Computed values

We ran HISS on a (11$\bar{2}$0)-oriented MgCd$_{2}$ZnSe$_{4}$ surface (space group P3m1, #156) (8.4 Å film) and found that its VBM depth below vacuum is 6.86 eV. When a (010)-oriented Ba$_{2}$SiO$_{2}$S$_{2}$ surface (space group P2$_{1}$/m, #11) (15.1 Å film) is calculated with DFT (PBEsol), the VBM depth below vacuum is 5.52 eV. We ran mTASK on a sheet of YInSe$_{3}$ (space group P3m1, #156) (1 layer) (remark: doubtful) and found that its VBM depth below vacuum is 7.43 eV. When a (100)-oriented YAgSe$_{2}$ surface (space group P$\bar{4}$2$_{1}$m, #113) (6.6 Å film) is calculated with DFT (PBEsol), the VBM depth below vacuum is 5.94 eV. We ran DFT (PBEsol) on the (100) surface of Pb2CdS3 (space group Imm2) (10.6 Å film) and found that its VBM depth below vacuum is 4.42 eV. We ran r2SCAN meta-GGA on a (110)-oriented CsCl-type cesium hydride surface (10.5 Å film) and found that its VBM depth below vacuum is 3.02 eV. We ran DFT (PBEsol) on a (010)-oriented LaSbP$_{2}$ surface (space group Cm, #8) (11.9 Å film) and found that its VBM depth below vacuum is 4.31 eV. We ran HISS on a (110)-oriented Sr$_{2}$RuH$_{6}$ surface (space group Fm$\bar{3}$m, #225) (10.6 Å film) and found that its VBM depth below vacuum is 5.17 eV. When a (100)-oriented BeHgZnS$_{3}$ surface (space group Imm2, #44) (5.6 Å film) is calculated with HSE06 hybrid DFT, the VBM depth below vacuum is 6.14 eV. We ran N12-SX on a (010)-oriented ThTlTe$_{2}$Br surface (space group P2$_{1}$/m, #11) (8.9 Å film) and found that its VBM depth below vacuum is 5.54 eV. We ran HSEsol on a sheet of MoSSe (space group Pmma) (2 layers) and found that its VBM depth below vacuum is 5.80 eV. When a (100)-oriented Ga$_{3}$AlBAs$_{5}$ surface (space group Imm2, #44) (7.7 Å film) is calculated with PBEsol+D3(BJ), the VBM depth below vacuum is 4.75 eV. When the (110) surface of CaTiF6 (space group Fm-3m) (11.6 Å film) is calculated with r2SCAN meta-GGA, the VBM depth below vacuum is 9.15 eV. When a (010)-oriented SrCuBiSe$_{3}$ surface (space group P2$_{1}$/m, #11) (8.2 Å film) is calculated with BEEF-vdW, the VBM depth below vacuum is 4.75 eV. We ran rVV10 on a sheet of Pb$_{3}$CdSSe$_{3}$ (space group Imm2, #44) (2 layers) (remark: doubtful) and found that its VBM depth below vacuum is 4.81 eV. When a sheet of indium(III) bromide (space group C2/m, #12) (2 layers) is calculated with rev-vdW-DF2, the VBM depth below vacuum is 7.36 eV.